First-principles data

According to r²SCAN+rVV10, ZrCp(NMe2)3 adsorbed on β-Si3N4(0001) with 6.0 F and 6.0 NH per nm² (adsorbed without dissociation, 0.67/nm²) has a shortest non-bonded adsorbate Zr to surface F distance of 3.59 Å, a maximum adsorption-induced Zr–C bond length change of -0.049 Å and a maximum adsorption-induced Zr–N bond length change of 0.033 Å.